## TaNb<sub>3</sub>CN<sub>3</sub> (space group No. 25), -0.5% strain applied along the [001] axis
PBEsol results
first-shell N bond distance (max.): 2.266 angstrom
average transverse strain: 0.117 %

## SnGeN2 (space group Ima2), +3% biaxial strain in the (010) plane
PBE results
first-shell N bond distance (max.): 1.953 angstrom
strain component in the direction normal to (010): -1.699 %

## TiTa<sub>2</sub>Nb<sub>2</sub>N<sub>5</sub> (space group No. 12), biaxial ε<sub>∥</sub> = +1%, (001) plane
PBE results
first-shell N bond distance (max.): 2.321 angstrom
strain component in the direction normal to (001): -0.722 %

## Sc7InN8 (space group P2/m), -2.4% uniaxial strain along [001]
PBE results
first-shell N bond distance (max.): 2.353 angstrom
average transverse strain: 0.482 %

## ordered Ga<sub>0.5</sub>Al<sub>0.5</sub>N (space group No. 8), biaxial ε<sub>∥</sub> = -1%, (100) plane
PBEsol results
first-shell N bond distance (max.): 1.955 angstrom
strain component in the direction normal to (100): 0.754 %

## Li3FeN2 (space group Ibam), -2.4% uniaxial strain along [010]
PBEsol results
first-shell N bond distance (max.): 2.113 angstrom
average transverse strain: 0.191 %

## β-NaFeO2-type ZnGeN<sub>2</sub>, biaxial ε<sub>∥</sub> = -0.5%, (100) plane
PBE results
first-shell N bond distance (max.): 2.059 angstrom
strain component in the direction normal to (100): 0.327 %

## Zn<sub>3</sub>In<sub>2</sub>Si<sub>3</sub>N<sub>8</sub> (space group No. 6), -1.5% strain applied along the [100] axis
PBEsol results
first-shell N bond distance (max.): 2.064 angstrom
average transverse strain: 0.391 %

## HfTiN (space group No. 31), -0.8% strain applied along the [010] axis
r²SCAN results
first-shell N bond distance (max.): 2.217 angstrom
average transverse strain: 0.341 %

## BaCeNCl3 (space group Ima2)
PBE results
first-shell N bond distance (max.): 2.119 angstrom

## ordered Hf<sub>0.25</sub>Zr<sub>0.25</sub>Ti<sub>0.5</sub>N (space group No. 8), +3% strain applied along the [010] axis
PBEsol results
first-shell N bond distance (max.): 2.265 angstrom
average transverse strain: -0.753 %

## Ti<sub>4</sub>VCN<sub>4</sub> (space group No. 71)
r²SCAN results
first-shell N bond distance (max.): 2.149 angstrom

## BN (space group Fmm2), -2.4% biaxial strain in the (010) plane
rev-vdW-DF2 results
first-shell N bond distance (max.): 1.415 angstrom
strain component in the direction normal to (010): -0.250 %

## Ga<sub>2</sub>AlBN<sub>4</sub> (space group No. 6), biaxial ε<sub>∥</sub> = -2%, (001) plane
PBEsol results
first-shell N bond distance (max.): 1.919 angstrom
strain component in the direction normal to (001): 1.048 %

## ordered Sc<sub>0.75</sub>In<sub>0.25</sub>N (space group No. 12), biaxial ε<sub>∥</sub> = -1%, (001) plane
PBE results
first-shell N bond distance (max.): 2.363 angstrom
strain component in the direction normal to (001): 0.667 %

## NaNO<sub>2</sub> (space group No. 44), -0.8% strain applied along the [010] axis
PBEsol results
first-shell N bond distance (max.): 1.262 angstrom
average transverse strain: 0.294 %